Calculated properties

formula & space group & system & functional & remark & substitution energy [eV] \\
\hline
calcium vanadium nitride (Ca2VN3) & Cmc2_1 & substitutional Mo impurity at the vanadium site (Mo(V)), 1 in 6 & MACE-MPA-0 (machine-learned potential) & - & 1.31 \\
Pb6SSe2Te3 & P1 & Sb substituting for Te (site 2 of 3), 1 in 6 & HSE06 & doubtful: it includes the strain energy of another functional's geometry & 1.53 \\
InGa3TeSe3 & P3m1 & substitutional Sb impurity at the Se site (SbSe) (site 2 of 3), 1 in 12 & BEEF-vdW & doubtful: it includes the strain energy of another functional's geometry & 1.50 \\
zirconium titanium palladium oxide (ZrTi2PdO) & I4/mcm & substitutional C impurity at the O site (CO), 1 in 6 & PBEsol & - & 3.61 \\
Ti3Si5C8 & Pm & substitutional Ge impurity at the C site (GeC) (site 3 of 8), 1 in 16 & r2SCAN+rVV10 & doubtful: it includes the strain energy of another functional's geometry & 3.72 \\
In4AlAs5 & I-4 & Hg substituting for In, 1 in 16 & vdW-DF-cx & doubtful: it includes the strain energy of another functional's geometry & 1.03 \\
MnAl intermetallic & Pm-3m & substitutional Re impurity at the Al site (ReAl), 1 in 16 & MACE-MPA-0 (machine-learned potential) & - & 0.19 \\
Li2CoSnS4 & Pc & Zn substituting for Li (site 2 of 2), 1 in 8 & N12 & doubtful: it includes the strain energy of another functional's geometry & 0.89 \\